Simulation summary

compound & symmetry & theory & remark & energy of mixing from Sr2ZrSnO6 and Sr2ZrPbO6 in the P4/mbm structure [meV/atom] \\
\hline
Sr$_4$Zr$_2$SnPbO$_{12}$ & #83 & vdW-DF-cx & doubtful: it includes the strain energy of another functional's geometry & 2.116 \\